Simulation summary

Q: What does r²SCAN give for FeIr3 in P4/mmm?
A: The bare Drude plasma energy is 5.51 eV, the lowest bare plasma energy over all polarisations is 4.56 eV, the plasmonic FOM (−Re ε/Im ε) at 633 nm is 0.46, the absorptance averaged over the solar spectrum in the opaque limit is 25 %, the visible light transmission (VLT) through a 10 nm film is 10 % and the width of the energy range where the principal components of Re ε differ in sign is 0.00 eV.

Q: What does r2SCAN+rVV10 shifted to the HSE06 gap give for NpCl4 in I4_1/amd?
A: The direct absorption edge (α = 1 μm⁻¹) is 2.81 eV, the theoretical absorption onset energy minus bandgap is 0.21 eV, the direct absorption edge (α = 10 μm⁻¹) is 3.17 eV, the optical absorption coefficient for vertical transitions at a wavelength of 589 nm is 0.00 per μm and the ideal solar cell efficiency for a 0.5 μm thick absorber with direct absorption only is 6.4 %.

Task: estimate the HSE06 result for Ni2PdF6 in P-31m.
Answer: theoretical energy band gap 3.75 eV

Q: What does r2SCAN+U give for Li2CuP2O7 in C2/c?
A: The magnitude of CQ(Cu) is 64.8 MHz, the highest nuclear quadrupole resonance frequency of copper is 32.4 MHz, the principal EFG component Vzz at the P site is 5.77 ×10²¹ V/m² and the quadrupole asymmetry parameter for phosphorus is 0.52.

Task: estimate the r2SCAN+rVV10 result for CsNI in C2/m.
Answer: theoretical lowest direct bandgap 3.52 eV and theoretical electronic band gap Eg with SOC included 3.15 eV

Q: What does r²SCAN give for Mg8Au2Ge in Immm?
A: The Drude plasma energy ħΩ_p is 4.78 eV, the r.m.s. Fermi speed is 7.68 ×10⁵ m/s, the bulk resistivity × electron mean free path is 18.0 ×10⁻¹⁶ Ω m², the minimum unscreened plasma frequency is 4.42 eV, the maximum plasma frequency is 5.30 eV and the ρ × λ (best axis) is 15.0 ×10⁻¹⁶ Ω m².

Task: estimate the r²SCAN result for SrRhRuO6 in P312.
Answer: highest spin moment in any atom-centred sphere 1.15 μ_B

Q: What does r²SCAN give for MgCu2Si2 in I4/mmm?
A: The G is 30.2 GPa, the Young's modulus is 83.1 GPa, the Poisson's ratio (μ) is 0.37, the ρ_calc is 4.63 g/cm3, the bulk modulus of elasticity is 108 GPa and the universal anisotropy index A^U is 0.42.

Task: estimate the r²SCAN result for Ca3Th2UN6 in C2/m.
Answer: U 5f electron count per atom (filled states) 2.6, DOS-weighted average of E − EF over occupied U 5f states -2.26 eV, N 2p electron count per atom (filled states) 4.1 and DOS-weighted average of E − EF over occupied N 2p states -3.55 eV

Task: estimate the r²SCAN result for Zr3PtS in Cmcm.
Answer: principal EFG component Vzz at the S site 1.40 ×10²¹ V/m², quadrupole asymmetry parameter for sulfur 0.42, magnitude of CQ(S) 2.35 MHz and highest nuclear quadrupole resonance frequency of sulfur 1.21 MHz

Q: What does r2SCAN+rVV10 give for Ba2NiAs3 in Fmmm?
A: The Bader volume averaged over Ba sites is 27.0 Å³, the Bader volume averaged over Ni sites is 18.2 Å³ and the Bader volume averaged over As sites is 28.6 Å³.

Task: estimate the r²SCAN result for Ca4ScAg5 in P4/mmm (remark: metallic, and in good metals electrons carry most of the heat).
Answer: B/G 2.47, longitudinal sound velocity 3.72 km s⁻¹, shear sound velocity 1.91 km s⁻¹, average sound velocity 2.14 km s⁻¹, Debye temperature 221 K and minimum lattice thermal conductivity κ_min 0.51 W m-1 K-1